First-principles data

DFT-r2SCAN run on 4H-SiC, C-vacancy-assisted migration of C-site O, path: the lowest for long-range travel within one plane, charge +2 (remark: a rival form or path lies close; it may have changed its form; not checked against measurements) finished: hopping barrier for (001) biaxial strain of +2% = 4.465 eV